Within r²SCAN+rVV10, the reaction C5HF6O2* + H2 → Hhfac + H* at a full inhibitor layer of hexafluoroacetylacetone (enol) (bound by Hhfac + OH* → C5HO2F6* + H2O; 0.7 per nm²) on methyl-functionalized amorphous SiO2 (model of SiOCH) with 2.8 Si-CH3/nm² and 1.4 OH/nm² (1.45 nm² periodic slab model) (remark: one patch of a glass that a learned potential made; the slab may have a lower form) is found to have a d_TS(H–O) of the bond formed in the reaction of 1.05 Å, a d_TS(H–Si) of the bond formed in the reaction of 1.53 Å, a H-H distance at the transition state, for a bond that the reaction breaks of 1.18 Å, an O–Si separation at the saddle point for the bond that breaks of 1.92 Å, a lower limit of the transition-state imaginary frequency of 46 cm-1 and a ΔZPE‡ relative to the separated reactants of 0.23 eV.
The reaction N-H* + SiMe3(NMe2) → N-SiMe3* + HNMe2 (SiMe3(NMe2) = (dimethylamino)trimethylsilane) on amorphous Si3N4 with 4.3 NH2 and 4.3 NH per nm² (1.16 nm² cell) was studied in r²SCAN+rVV10 (remark: not checked against measurements; its edge-sharing tetrahedra may be unusually reactive; one patch of a glass that a learned potential made; the slab has a lower form), where its reaction energy with the products still adsorbed, referenced to the separated reactants equals -0.91 eV, its reaction energy from the separated reactants to the separated products equals -0.42 eV and its ΔE_des (gaseous product) equals 0.50 eV.
Nb incorporated on the C sublattice (NbC) in 4H-silicon carbide (polytype 4H, site C(k), defect charge +2, unpaired electrons: 1, Nb off-site after relaxation, defect density 1e20 cm^-3, scattering by free carriers excluded) was studied in PBEsol (partly with r²SCAN force constants) + T-matrix and Boltzmann transport (remark: the same calculation in r2SCAN missed its lab check on dopants that give free carriers; the defect's scattering is probably a little low; leaves out scattering by the defect's spin or reorientation; from a small supercell, whose images affect the defect strongly), where its mode-averaged phonon-defect scattering rate at 2 THz with only the interatomic force constants (IFCs) perturbed equals 0.41 ns⁻¹, its mode-averaged phonon-defect scattering rate at 3 THz with only the interatomic force constants (IFCs) perturbed equals 2.2 ns⁻¹, its mode-averaged phonon-defect scattering rate at 4 THz with only the interatomic force constants (IFCs) perturbed equals 8.0 ns⁻¹, its mode-averaged phonon-defect scattering rate at 6 THz with only the interatomic force constants (IFCs) perturbed equals 130 ns⁻¹, its mode-averaged phonon-defect scattering rate at 8 THz with only the interatomic force constants (IFCs) perturbed equals 200 ns⁻¹ and its mode-averaged phonon-defect scattering rate at 12 THz with only the interatomic force constants (IFCs) perturbed equals 220 ns⁻¹.
Hf0.5Zr0.5O2 + 6.25 at.% Pb (cation basis), orthorhombic Pbca, antipolar, with 3.12% of O sites empty to balance the dopant charge (σ = 0, single SQS configuration, Hf15Zr15Pb2O62) was studied in r²SCAN+rVV10, where its average QTAIM atomic charge of Pb equals 1.37 e, its average QTAIM atomic charge of Hf equals 2.72 e, its average QTAIM atomic charge of Zr equals 2.68 e and its average QTAIM atomic charge of O equals -1.35 e.
orthorhombic RhBi3 (space group Pnma) (r2SCAN-relaxed structure, b < a < c) was studied in r2SCAN meta-GGA (remark: without dispersion, so weakly bound layers or chains may lie too far apart), where its areal ballistic conductance for transport normal to the (111) plane equals 0.388 ×10¹⁵ S/m².
a tetragonal P42/nmc ZrO2 (100) film sandwiched between W(110) electrodes under short-circuit conditions (8 cation planes thick, clamped to the polar phase's lattice, pseudocubic indices, fourfold axis in the plane along the polar phase's long axis, bcc W strained to fit the film, abrupt single-domain model) was studied in PBEsol on r²SCAN+rVV10 geometries (remark: not checked against measurements), where its energy relative to the same capacitor with the film in the polar phase equals 44 meV per formula unit and its part of the energy relative to the polar capacitor that comes from the two interfaces and the field equals 0.08 J/m².
the SiON wet-etch step in which F⁻ cleaves the Si-O bond of the model cluster Si(NHSiH3)2(OH)-OSiH3 in water (explicit solvation by 3 further H2O, 1 mol dm⁻³ etchant, by an associative mechanism) was studied in ωB97M-V/C-PCM//B3LYP-D4 (remark: this method missed its lab check), where its complexation free energy at 25 °C (reactant complex minus separated reactants) equals 20.7 kJ mol⁻¹, its Gibbs free energy change at 25 °C from the separated reactants to transition state 1 (Si-F bond-forming step) equals 42.8 kJ mol⁻¹, its Gibbs free energy change for forming the intermediate adduct from the separated reactants at 25 °C equals 17.2 kJ mol⁻¹, its G_rel(TS2) at 25 °C (Si–O bond rupture, isolated reactants = 0) equals 63.2 kJ mol⁻¹ and its G_rel of the product complex (25 °C, reference: infinitely separated reactants) equals 37.1 kJ mol⁻¹.
defect complex of an oxygen vacancy and an added hydrogen atom near the a-HfO2/a-In2O3 heterointerface (at a depth of 0.6 Å in amorphous In2O3 from interface 1) was studied in HSE06 hybrid DFT (remark: one site in one model; the passivant doesn't stay bonded at the defect), where its spin-only total magnetic moment of the supercell, charge state +1 equals 0.00 Bohr magnetons, its shortest interatomic distance from the H atom to a bonded neighbour, O, charge state +1 equals 0.981 Å and its partial charge of the hydrogen atom from intrinsic atomic orbitals, charge state +1 equals 0.38 e.
Within PBE0-D3(BJ)//ωB97X-D3(BJ), gaseous LaCl2 (name: lanthanum dichloride) (remark: not checked against measurements) is found to have an IP_ad of 5.94 eV, an EA_vert of 1.10 eV, an adiabatic electron affinity (EA_a) of 1.12 eV and a vertical detachment energy (VDE) of the anion of 1.22 eV.
Within r2SCAN meta-GGA, the 13 O atoms (those within 4 Å of the defect) at an O vacancy holding one H (charge +1; as H on metal; the missing O was bonded to 1 In, 1 Ga and 2 Zn; nearest metals Zn at 1.9 Å, Zn at 2.0 Å, Ga at 2.9 Å, Ga at 3.0 Å and In at 3.7 Å) in amorphous 4:2:3 indium-gallium-zinc oxide (remark: not checked against measurements; a learned potential made the glass; includes a lasting rearrangement of the glass; without the cell's charged background, about 0.2 eV higher per unit of positive charge) is found to have a mean O 1s binding energy shift in the initial-state approximation, relative to the same atoms without the defect of 0.00 eV.
Within r²SCAN+rVV10 with HSE06 band edges, C on Se's site in wurtzite CdSe (space group P63mc) (in the growth that favours it most, with chemical potentials relative to the elements of 0 eV for C and -1.45 eV for Se) (remark: an unsure finite-size correction; not checked against measurements) is found to have an energy of formation for net charge +4 with the electron chemical potential at the VBM of 5.05 eV.
Si–N scission by H2O (aq, H3PO4-assisted) at corner SiF-NH of cage Si4(NH)6 (Si3N4 cluster model, H at other corners) (explicit solvation by 3 further H2O, 1 mol dm⁻³ etchant, by an associative mechanism) was studied in ωB97M-V/SMD//B3LYP-D4 (remark: this method missed its lab check), where its ΔE_elec of the adduct intermediate Int3 vs. separated reactants equals -120.7 kJ mol⁻¹, its relative electronic energy of TS4 (Si–N bond breaking, separated reactants set to zero) equals -104.4 kJ mol⁻¹ and its relative electronic energy of the product complex (separated reactants set to zero) equals -186.4 kJ mol⁻¹.
Within CCSD(T) with measured sublimation enthalpies and rev-vdW-DF2's formation energy of the solid, the reaction TaCl5(g) + 9 SiH2I2(g) → TaSi2(s) + 9/2 SiI4(g) + 5/2 SiCl2(g) + 9 H2(g) is found to have a reaction enthalpy at 298 K of 1.55 eV.
hexagonal hafnium triiodide (space group P6_3/mcm) (r2SCAN-relaxed structure) was studied in r2SCAN meta-GGA (remark: without dispersion, so weakly bound layers or chains may lie too far apart), where its areal ballistic conductance for transport normal to the (0001) plane equals 0.177 ×10¹⁵ S/m², its areal ballistic conductance for transport normal to the (10-10) plane equals 0.0400 ×10¹⁵ S/m², its areal ballistic conductance for transport normal to the (11-20) plane equals 0.0397 ×10¹⁵ S/m² and its areal ballistic conductance for transport normal to the (10-11) plane equals 0.138 ×10¹⁵ S/m².
GaN:Sn (P6_3mc, N_Sn = 6.1×10²⁰ cm⁻³, substitutional on 1.39% of the Ga sublattice) (neutral dopants on a regular lattice, r2SCAN cell of the dopant-free crystal) was studied in r2SCAN meta-GGA (remark: the same calculation in HSE06 missed its lab check), where its change in optical m* on switching on spin-orbit coupling for the pristine host in the rigid-band approximation (RBA) at the same n-type carrier density equals 0.0 %.
Within r²SCAN+rVV10, monoclinic (P21/c) ZrO2 with Sc on 6.25% of the cation sites and compensating vacancies on 1.56% of the O sites (clamped to the polar phase's (001) plane at +3% biaxial strain, in its own lowest orientation, one quasi-random Zr30Sc2O63 cell) is found to have a cell volume normalized per cation site of 35.60 Å3 and a σ_∥ (mean in-plane stress, tensile positive) of 3.9 GPa.